According to PET-OMAD-S (machine-learned potential), InScYN3 in #65 has a bulk modulus K of 166 GPa. At the B3PW91 level, rock-salt muriate of potash shows a theoretical energy gap of 6.93 eV. When KCl (Fm-3m) is measured, the band gap is 8.4 eV (rocksalt).